First-principles data

Q: What does PBEsol give for Ta3NbW2C3 in P3m1?
A: The electronic density of states near the Fermi level (within about 0.2 eV) is 0.350 states/eV per atom, the shear modulus (VRH average) is 155.0 GPa, the modulus of elasticity (Hill average) is 393.3 GPa, the elastic stiffness constant C11 is 512.9 GPa, the elastic stiffness constant C12 is 155.0 GPa and the elastic stiffness constant C13 is 174.2 GPa.

Q: What does WC give for VPd3 in Fmmm?
A: The magnetic moment is 0.00 μB per atom.

Q: What does WC give for Pt2S3Te in P-1 (at 2 GPa)?
A: The electronic density of states near the Fermi level (within about 0.4 eV) is 0.272 states/eV per atom.

Q: What does PBEsol give for 21R-silicon carbide (+6.75% shear strain between [1-100] and [11-20])?
A: The hole eff. mass (directional harmonic avg.) is 0.621 m_e, the total energy per atom referenced to zero strain is 27.89 meV per atom and the tangential stress is 12.77 GPa.
When unstrained SiC (6H, P63mc) is measured, the hole mass is 1 m_e (single overall value).